DFT results

rev-vdW-DF2 gives orthorhombic Ti2Rh2Co3Ni in Fmmm, No. 69 (+2.4% axial strain in the [001] direction) a N(E) within ~0.2 eV of EF of 1.174 states/eV per atom.